{"formula": "sulphotsumoite (Bi₃Te₂S)", "case": "bromine substitutional on tellurium (6-fold site), 1 in 12", "xc": "SevenNet-0+D3(BJ) (machine-learned potential)", "ΔE_sub [eV]": -0.7}